Calculated properties

PBE gives Ge3Si5C5Sn3 in R3m (+4.5% equibiaxial strain in (0001), other strain components zero) an electronic density of states near the Fermi level (within about 0.4 eV) of 0.094 states/eV per atom, an energy difference ΔE with respect to the unstrained lattice of 44.06 meV/atom and a ⟨σ∥⟩ (tension positive) of 8.786 GPa.

PBEsol gives Ga4In3N2As5 in R3m an electronic density of states near the Fermi level (within about 0.4 eV) of 0.103 states/eV per atom.

PBE gives Sn3Si3C4Ge2 in P3m1 (20 GPa) an electronic density of states near the Fermi level (within about 0.4 eV) of 0.147 states/eV per atom.

PBE predicts that MoWN2 in Imm2 (uniaxial strain ∥ [010]: +2.4%) has an electronic density of states near the Fermi level (within about 0.4 eV) of 0.567 states/eV per atom, an energy difference ΔE with respect to the unstrained lattice of 9.798 meV/atom and a σ (uniaxial, tension positive) of 12.72 GPa.

rev-vdW-DF2 predicts that Pb8C7Ge in P3m1 (2 GPa) has an electronic density of states near the Fermi level (within about 0.4 eV) of 0.205 states/eV per atom.

PBEsol gives NbZr3Hf2N6 in P3m1 (shear strain of +2.4% between the [1-100] and [0001] directions) an electronic density of states near the Fermi level (within about 0.4 eV) of 0.286 states/eV per atom, an energy difference ΔE with respect to the unstrained lattice of 2.811 meV/atom and a shear stress σs of 3.303 GPa.

LDA gives SnMo3S8 in P-6m2 an electronic density of states near the Fermi level (within about 0.4 eV) of 0.086 states/eV per atom.

rev-vdW-DF2 predicts that Mo3ReS6Se2 in P3m1 (+4.5% biaxial strain in the (0001) plane) (remark: doubtful) has an electronic density of states near the Fermi level (within about 0.4 eV) of 0.292 states/eV per atom.